Calculated properties

Within transition-state theory on ωB97M-V//r2SCAN+rVV10, the reaction O-H* + HfCp2Me2 → O-Hf(C5H5)Me2* + CpH (HfCp2Me2 = bis(cyclopentadienyl)dimethylhafnium) at a full inhibitor layer of (dimethylamino)trimethylsilane (bound by SiMe3(NMe2) + H* → SiC3H9* + C2H7N; 2.5 per nm²) on amorphous HfO2 with 6.7 OH per nm² (1.19 nm² cell, gas at 10 Pa) (remark: not checked against measurements; from a constrained structure, not a true saddle; one patch of a glass that a learned potential made; with estimated vibrations) is found to have a log10 of the site-normalized net reaction rate in s⁻¹ at 150 °C, with competing channels neglected of -22.6, a log10 of the site-normalized net reaction rate in s⁻¹ at 250 °C, with competing channels neglected of -18.8 and a log10 of the site-normalized net reaction rate in s⁻¹ at 350 °C, with competing channels neglected of -16.2.

An O atom (neighbours Ga at 1.82 Å (which has 4 O), Zn at 1.89 Å (4 O), Zn at 1.92 Å (3 O); 2.69 Å from the defect) at interstitial H (charge 0; as H on metal; nearest metals Zn at 1.6 Å, Zn at 2.1 Å, Zn at 2.8 Å, Zn at 3.2 Å and In at 3.3 Å) in amorphous oxide with a metal composition of In:Ga:Zn = 1:1:2 was studied in r2SCAN (remark: a learned potential made the glass; the structure isn't a minimum in HSE06; this form is never the stable one in HSE06), where its spin-up minus spin-down s-electron count in the atomic PAW sphere equals 0.005 electrons and its atomic p spin population (PAW sphere) equals 0.067 electrons.

The substitutional-interstitial Cu-H pair (Cu on the Al site) in Al (Fm-3m) (108-site supercell) was studied in r2SCAN, where its Cu–H separation in the most stable configuration found equals 1.80 angstrom.

Within PBEsol ΔSCF on r2SCAN geometries, an Al atom (bonded to 3 O at 1.72 to 1.77 Å and 1 N at 1.88 Å; bonded to the added N; 2.6 Å into the amorphous Al2O3 from the electrode's outer plane) at interstitial N (1.0 Å outside the electrode's outer plane) in a stack of TiN(001)/amorphous Al2O3/TiN(001) with an excess of 5.2 O atoms nm⁻² (remark: atoms' shifts narrowly missed their lab check; one small model of the interface; the stack has a lower, rebuilt form; includes a wider rearrangement of the stack; atoms move off their sites; the frozen core made Al's shifts 12% off in test molecules) is found to have an EB(Al 2p, with defect) − EB(Al 2p, same atom without defect) of -0.62 eV, an Al 2p core-level shift in the initial-state approximation, with respect to the same atom in the absence of the defect of -0.45 eV and a final-state contribution to the Al 2p core-level shift relative to the same atom without the defect of -0.17 eV.

Within r2SCAN+rVV10, yttrium replacing aluminum paired with oxygen replacing nitrogen at the 180-degree domain wall on (11-20) in wurtzite AlN (the armchair inversion boundary, charge +1, defect at (0.333, 0.667, 0) and (-0.333, 0.333, 0) of the non-polar parent's cell, one defect per 107 Å² of wall, wall moving held flat) (remark: not checked against measurements; uncorrected for its images' field, which can attract the wall) is found to have a highest overall energy barrier for domain-wall motion past the defect in the easier direction of 2.157 eV and a largest overall uphill energy for the domain wall to get past the defect, harder of the two directions of 2.202 eV.

Co(N) in NNb (P-6m2) (rich limits set by the pure elements or spontaneous vacancies, ignoring other compounds) was studied in RPBE on r2SCAN geometries (remark: not checked against measurements), where its heat of solution of bulk cobalt at the Nb-rich limit equals 4.78 eV and its heat of solution of bulk cobalt at the N-rich limit equals 6.69 eV.

the gas-phase reaction SiHCl3 + H2O → SiHCl2(OH) + HCl was studied in transition-state theory on r2SCAN-D4//PBE0-D3(BJ) (remark: not checked against measurements; the barrier from the reactants' complex may be much higher), where its log10 of the pseudo-first-order rate constant in s⁻¹ at 100 Pa of co-reactant and 200 °C equals -4.4, its log10 of the pseudo-first-order rate constant in s⁻¹ at 100 Pa of co-reactant and 300 °C equals -3.1 and its log10 of the pseudo-first-order rate constant in s⁻¹ at 100 Pa of co-reactant and 400 °C equals -2.2.

gaseous GaMe2(nBu) (name: butyldimethylgallium) was studied in ωB97M-V//ωB97X-D3(BJ), where its vertical ionization energy equals 8.93 eV.

The reaction Hf(NMe2)4 → C8H23HfN4* + H* (by C-H scission; Hf(NMe2)4 = tetrakis(dimethylamido)hafnium) at a full inhibitor layer of acetic acid (bound by AcOH → C2H3O2* + ½ H2; 7.6 per nm²), less one molecule per cell, on bare Ru(0001) (1.57 nm² cell, gas at 10 Pa) was studied in transition-state theory on optB88-vdW//r2SCAN+rVV10 (remark: not checked against measurements; an unconfirmed saddle; with estimated vibrations), where its Arrhenius Ea of the reaction from the adsorbed state at 250 °C equals 0.91 eV, its log10[k(250 °C)/s⁻¹] for the adsorbed precursor state reacting equals -0.1 and its base-10 logarithm of the reactive sticking coefficient, 250 °C equals -12.7.

Within rev-vdW-DF2 on r2SCAN+rVV10 geometries, the reaction B-N + H2 → B-H + H-N of one molecule with one B-N bond in a-BN with sp² hybridization (at one 1.51 Å bond picked for a low transition state and for a low product, with the attacked B bonded to 3 N, and the leaving N to 3 B at angles of 105° and 135° to the bond) (remark: the same calculation in r2SCAN+rVV10 missed its lab check on reaction energies; the glass is a bond-switching model) is found to have an energy change on reaction, starting from the free gas and the gas-free glass (negative when favoured) of -2.36 eV.

Within ωB97X-D3(BJ), the homogeneous gas-phase protolytic reaction between Rh(CH2CHCH2)(CO)2 and HCl producing RhCl(CO)2 and CH3CHCH2 is found to have a 298 K reaction entropy at 1 bar of 46.2 J/(mol K) and a zero-point energy correction to the reaction enthalpy of 8.6 kJ mol⁻¹.

Within HSE06, K(Al) in w-AlN (charge -2) is found to have a d_K–N (3 nearest N) of 2.32 angstrom, a stretching force constant between potassium and each of its 3 nearest nitrogen atoms of 7.4 eV/Å², a 4th shortest K–N interatomic distance of 2.38 angstrom and a k_stretch(K–N) for the 4th nearest N of 6.3 eV/Å².